DFT results

When an O atom (bonded to 2 In and 1 Ga; 3.44 Å from the defect) at an O vacancy (charge +2; the missing O was bonded to 2 Ga and 1 Zn; nearest metals Ga at 1.6 Å, Zn at 1.9 Å, Zn at 2.5 Å, Ga at 2.8 Å and Zn at 3.1 Å) in non-crystalline InGaZnO4 is calculated with r²SCAN (remark: not checked against measurements; a learned potential made the glass; includes a lasting rearrangement of the glass; without the cell's charged background, about 0.2 eV higher per unit of positive charge; with the core hole its sign may differ), the initial-state O 1s binding-energy shift (relative to its element's mean in the defect-free film) is -0.11 eV and the initial-state O 1s binding-energy shift (relative to the same atom without the defect) is 0.24 eV.

We ran r²SCAN on an O atom (bonded to 2 In, 1 Ga and 1 Zn; 3.43 Å from the defect) at an O vacancy holding one H (charge +1; as H on metal; the missing O was bonded to 1 In, 1 Ga and 1 Zn; nearest metals Ga at 1.7 Å, Zn at 2.1 Å, In at 2.1 Å, In at 3.6 Å and In at 3.8 Å) in amorphous indium gallium zinc oxide with an atomic ratio of In:Ga:Zn = 2:1:1 (remark: not checked against measurements; a learned potential made the glass; without the cell's charged background, about 0.2 eV higher per unit of positive charge; with the core hole its sign may differ) and found that its initial-state O 1s binding-energy shift (relative to its element's mean in the defect-free film) is 0.02 eV and its initial-state O 1s binding-energy shift (relative to the same atom without the defect) is 0.24 eV.